First-principles data

rutile vanadium dioxide in P4_2/mnm, spins up-down-up-down by LDA (VWN) => E − E(FM start) 21.73 meV per V atom